Computed values

Formula, System, Theory, Remark, Result
the product complex of the gas-phase protolysis Ni(CH2CHCH2)Cp + CH3OH → Ni(CH2CHCH2)(CH3O) + CpH, singlet, r2SCAN-D4//ωB97X-D3(BJ), not checked against measurements, "H(298 K) − ΣH(free reactants, 298 K) 48.3 kJ/mol"
interface between fcc Rh(111) and CsCl-type RuSi(110), "bottom-up, matched 15:8 in-plane cells, ≤ 1.1% lattice strain, aligned close-packed directions", DFT (r2SCAN), this method missed its lab check; an idealized interface; it has moments that may be an artifact, work of adhesion between the lower Rh and the upper RuSi 3.88 J/m²
polar orthorhombic (Pca21) Hf0.5Zr0.5O2 with Ce on 6.25% of the cation sites, "(111)-oriented film at -1% epitaxial strain, biaxial, one Hf15Zr15Ce2O64 special quasirandom structure, uniform switching through the t-phase", DFT (r2SCAN), not checked against measurements, energy barrier for polarization reversal 52.5 meV per formula unit; E_reversed − E_initial (dopants fixed in place) 6.2 meV per formula unit; switched charge density along c divided by two (Ps) 51.6 μC/cm2
amorphous phase of In-Ga-Zn-O with 1:2:1 cation stoichiometry, "13 O atoms (those within 4 Å of the defect) at an O vacancy holding one H (charge +1; as H on metal; the missing O was bonded to 3 In and 1 Ga; nearest metals In at 1.9 Å, In at 2.5 Å, In at 2.6 Å, Ga at 2.7 Å and Zn at 3.0 Å)", DFT (r2SCAN), "not checked against measurements; a learned potential made the glass; includes a lasting rearrangement of the glass; without the cell's charged background, about 0.2 eV higher per unit of positive charge", mean initial-state ΔEB(O 1s) relative to the same atoms with no defect 0.01 eV
"β-Si3N4(0001) with mixed OH/NH termination (6.0 and 6.0 groups per nm², respectively)", "HfCl4 adsorbed on a full inhibitor layer of (dimethylamino)trimethylsilane (bound by SiMe3(NMe2) + H* → SiC3H9* + C2H7N; 2.0 per nm²), lateral cell area: 1.50 nm²", r2SCAN+rVV10, not checked against measurements; the slab has a lower form, molecular adsorption energy (negative if bound) -0.35 eV
low-density amorphous InGaZnO4 (4.75 g/cm³), "Ga atom (neighbours O at 1.80, 1.85, 1.91 and 1.92 Å; nearest metal Zn at 2.81 Å; 4.33 Å from the defect) at an O vacancy (charge +1; the missing O was bonded to 3 In; nearest metals In at 2.0 Å, In at 2.3 Å, In at 2.4 Å, Ga at 3.3 Å and Ga at 3.7 Å)", LAK on r2SCAN geometries, not checked against measurements; a learned potential made the glass; the isotropic part lacks core polarization; this form is never the stable one in HSE06, isotropic hyperfine coupling a_iso of gallium-69 83.0 MHz; ⁶⁹Ga principal hyperfine coupling (smallest in magnitude) 76.0 MHz; principal value of A(⁶⁹Ga) with the second-largest magnitude 77.0 MHz; ⁶⁹Ga hyperfine principal value (largest in magnitude) 96.0 MHz
Ga-Zn-O in the amorphous phase (Ga:Zn at. ratio 1:5), "H atom (of a hydroxyl; nearest O at 0.975 and 2.07 Å; its O has Zn at 2.05 Å (which has 4 O), Zn at 2.06 Å (3 O), Zn at 2.22 Å (4 O)) at an O vacancy holding two H (charge +2; as one H on metal and a hydroxyl; the missing O was bonded to 4 Zn; nearest metals Zn at 2.1 Å, Zn at 2.2 Å, Zn at 2.3 Å, Zn at 2.8 Å and Zn at 3.7 Å)", DFT (r2SCAN), "such values missed their lab check, which had only other elements; a learned potential made the glass", ²H quadrupolar coupling constant (C_Q) 0.268 MHz; electric-field-gradient (EFG) asymmetry η 0.03
"HF on dehydrated amorphous SiO2 with strained, exposed Si and 1.4 free OH/nm²", "molecular adsorption, coverage 0.69 nm⁻²", r2SCAN+rVV10, "one small patch, and a learned potential made the glass; the surface is metastable, as it has a lower form", "deformation energy of the surface 0.10 eV; adsorbate deformation energy 0.04 eV; interaction energy of adsorbate and substrate frozen in their adsorbed geometries -0.90 eV; E_ads,nl (nonlocal dispersion part of the adsorption energy) -0.14 eV; change in zero-point vibrational energy on adsorption 0.08 eV; largest harmonic wavenumber of the adsorbed species 3257 cm-1"
RuOCl3 + Cl channel of gas-phase RuOCl4 dissociation, -, PBE0-D3(BJ)//ωB97X-D3(BJ), not checked against measurements, dissociation energy at 0 K 1.51 eV
clean Si(001)-2×1, "reaction P (second layer) + Si (top layer) → P (top layer) + Si (second layer) (direct exchange between the top two layers; the two bonded atoms swap places directly, with no adatom or vacancy to help), 2.36 nm² cell", HSE06-D3(BJ)//r2SCAN+rVV10, not checked against measurements; a bare dimer is flat rather than buckled in some state; its electronic state is in doubt, ΔEr (product at best site found) -0.73 eV
amorphous In-Ga-Zn oxide (In:Ga:Zn = 10:1:1), "H atom (neighbours In at 1.85 Å (which has 5 O), In at 2.28 Å (4 O); nearest O at 2.57 and 2.78 Å) at interstitial H (charge -1; as H on metal; nearest metals In at 1.9 Å, In at 2.3 Å, In at 2.9 Å, Ga at 3.1 Å and Ga at 3.4 Å)", LAK on r2SCAN geometries, "such values missed their lab check, which had only other elements; a learned potential made the glass; usually not the lowest form at this charge", ²H quadrupolar coupling constant (C_Q) 0.037 MHz; electric-field-gradient (EFG) asymmetry η 0.47
one Ti atom on free-standing graphene with a single C vacancy whose 3 rim atoms are replaced by N, -, HSE06+rVV10 on r2SCAN+rVV10 geometries, not checked against measurements; leaving the opening costs more, through-plane migration barrier across the sheet from the landing site 2.43 eV
"SiH2Cl(ads) → SiHCl(ads) + H(ads) on TiSi(210) (Si termination, b < c < a setting)", -, r2SCAN+rVV10//rev-vdW-DF2, the same calculation in rev-vdW-DF2 missed its lab check, transition-state energy relative to the adsorbed reactant 0.31 eV
reaction ReF5⁺(g) → ReF4⁺(g) + F(g), -, ωB97M-V//ωB97X-D3(BJ), not checked against measurements, dissociation energy D_0 3.43 eV
a 6-atom Al cluster on Ru(0001), unreacted with the surface, r2SCAN+rVV10, "this method missed its lab check; a much lower form may have been missed; a larger cell may hold a lower, longer shape", energy of the heaped or upright form less the flat-lying form 3.39 eV
amorphous SiCN:H with a hydrogen content of 39 at.% (simulation cell Si36N22C28H54), "one CH4 molecule, most favorable site in one cell, center to nearest glass atom 2.81 Å before insertion, shortest contact after insertion 2.33 Å for H–H, no thermal motion", r2SCAN+rVV10, the glass is a bond-switching model, "highest harmonic frequency of the guest (host atoms fixed) 3120 cm-1; rigid-host harmonic frequency ω of guest mode 2 (in descending order of frequency) 3120 cm-1; 3rd highest guest harmonic frequency in the frozen-host approximation 3110 cm-1; ω_harm of the guest (4th highest mode, fixed host) 2990 cm-1; ω_harm of the guest (5th highest mode, fixed host) 1540 cm-1; ω_harm of the guest (6th highest mode, fixed host) 1540 cm-1"